Calculated properties

PBEsol run on Cu2ScO4 [I41/a] finished: mean density of states in a window of roughly ±0.4 eV centred on E_F = 0.413 states/eV per atom, spin polarisation near the Fermi level = 27.67 %, Hill-averaged shear modulus G_H = 58.62 GPa, isotropic Young's modulus in the Voigt–Reuss–Hill (VRH) scheme = 159.1 GPa, c11 = 268.0 GPa, c12 = 135.1 GPa